HSE run on AcO3H3 in P6_3/m finished: calculated band gap = 5.06 eV